First-principles data

Compound  Symmetry  System  Functional  Remark  Defect formation energy [eV]
In3Sn3Se8  R-3m  neutral He interstitial, 28-atom cell, from the pure elements  DFT-PBEsol  -  0.24
CaTl2O4  Cmcm  neutral vacancy on the Tl sublattice, 42-atom host supercell, chemical potentials taken from the elemental phases  r2SCAN+D4  -  5.88
ordered Sn0.1875Ge0.8125  Cm  neutral vacancy on the Ge sublattice (site 4 of 13), germanium-rich, 48 atoms/cell  DFT-r2SCAN  -  -0.27
Ta2Pt9Ni  P4/mmm  neutral vacancy on the Pt sublattice (site 3 of 4), 24-atom host supercell, chemical potentials taken from the elemental phases  DFT-PBEsol  -  2.09
Zr3PdZn2  P4/mmm  neutral Zr antisite on the Zn site, 24-atom host supercell, chemical potentials taken from the elemental phases  DFT-HSE06  doubtful: it includes the strain energy of another functional's geometry  1.04
BaSb  P-62m  neutral vacancy on the Ba sublattice (site 2 of 2), barium-rich, 36 atoms/cell  DFT-PBEsol  -  3.98
MgAuCu2  P4/mmm  neutral interstitial N atom, 32-atom host supercell, chemical potentials taken from the elemental phases  DFT-PBEsol  -  0.68
Sc5TiAs6  C2/m  neutral vacancy on the As sublattice (site 1 of 2), 36-atom host supercell, chemical potentials taken from the elemental phases  DFT-HSE06  doubtful: it includes the strain energy of another functional's geometry  3.49